DFT results

Cl-terminated Si(100)-(2×1) (one Cl per dimer atom), etch step (*Si)2(*SiCl)SiCl + HCl(g) → (*Si)(*SiCl)SiCl2 + *SiH (HCl breaking the Si-Si back bond; doped with As; As in place of a subsurface Si, two bonds from the site), 1.18 nm² supercell
functional: transition-state theory on r²SCAN+rVV10
remark: this method missed its lab check on barriers; a lower path may exist; a state is metallic, and so sensitive to the k-mesh; for very heavy doping, and the dopant's effect is uncertain by about 0.1 eV; other bonds change too
log10 of the rate of crossing the barrier in s⁻¹ (from the gas at 1 Torr, per free site, 25 °C): -22.1
log10 of the rate of crossing the barrier in s⁻¹ (from the gas at 1 Torr, per free site, 250 °C): -11.4
log10 of the rate of crossing the barrier in s⁻¹ (from the gas at 1 Torr, per free site, 600 °C): -5.6
log10 of the rate constant of crossing the barrier in s⁻¹ (from the adsorbed state, 25 °C): -16.4
log10 of the rate constant of crossing the barrier in s⁻¹ (from the adsorbed state, 250 °C): -4.9

m-hafnium oxide, (Liᵢ–N_O) defect complex, charge +1, spin 1/2, on the O site with 3 Hf at a mean 2.08 Å, about C1 symmetry, nucleus: O with 3 Hf at 2.05 to 2.14 Å, 2.81 Å from the atom with the most spin
functional: r²SCAN on HSE06 geometries
remark: this charge is never the stable one
quadrupole coupling eQVzz/h of ¹⁷O: 0.66 MHz
net spin on the atom (in its Voronoi cell): 0.038 electrons

amorphous In-Ga-Zn oxide (In:Ga:Zn = 1:3:6), O atom (bonded to 1 In and 3 Zn at 1.90 to 2.21 Å), defect-free, quenched sample 8
functional: r2SCAN
remark: such values missed their lab check; a learned potential made the glass
quadrupole coupling C_Q of ¹⁷O: -2.65 MHz
field-gradient asymmetry η: 0.78

baddeleyite (zirconia), (La_Zr–Al_Zr) defect complex, charge -1, spin 1/2, about C1 symmetry, nucleus: Zr with 7 O at 2.02 to 2.34 Å, 3.62 Å from the atom with the most spin
functional: PBEsol on HSE06 geometries
remark: this charge is never the stable one; the isotropic part lacks core polarization
axial ⁹¹Zr hyperfine coupling b (A∥ = a + 2b): -0.94 MHz

α-alumina, (Hᵢ–C_O) defect complex, net magnetization 0 μB (q = +3), 1 μB (q = +2), metastable geometry for q = +2
functional: DD-r²SCAN
remark: it has rearranged away from the named sites; one charge is never the lowest (negative U); one vibration describes it poorly; such values missed their lab check
Huang Rhys factor (charge +3, from the geometry of charge +2): 35
effective phonon energy (charge +3, along the +3/+2 configuration coordinate): 91 meV
Huang Rhys factor (charge +2, from the geometry of charge +3): 71
effective phonon energy (charge +2, along the +3/+2 configuration coordinate): 60 meV

amorphous Ga-Zn oxide (Ga:Zn = 1:5), Zn atom (bonded to 4 O; 3.70 Å from the defect) at interstitial H (charge -1; as H on metal; nearest metals Zn at 1.6 Å, Zn at 1.7 Å, Ga at 3.3 Å, Zn at 3.4 Å and Zn at 3.5 Å)
functional: r2SCAN
remark: such values missed their lab check; a learned potential made the glass; usually not the lowest form at this charge; includes a lasting rearrangement of the glass
quadrupole coupling C_Q of ⁶⁷Zn: -11.3 MHz
field-gradient asymmetry η: 0.42

Sb segregated at the Σ9 (114)[11̄0] symmetric tilt grain boundary in bcc Mo, solute on the Mo site 1.3 Å away from the interface plane, boundary area of 0.84 nm² per solute atom
functional: r2SCAN
remark: this method missed its lab check
segregation energy from a substitutional site in bulk Mo (negative if bound): -0.56 eV

one N atom on free-standing graphene with a Stone-Wales defect
functional: rev-vdW-DF2 on r²SCAN+rVV10 geometries
remark: r2SCAN+rVV10 missed the one such barrier measured; bonds of the sheet break open; partly strain, at r2SCAN+rVV10's lattice constant
energy relative to the free atom (at the transition state for passing through): -1.68 eV
energy relative to ½ N2 (at the transition state for passing through): 3.43 eV
energy relative to an adatom on the pristine sheet (at the transition state for passing through): -0.90 eV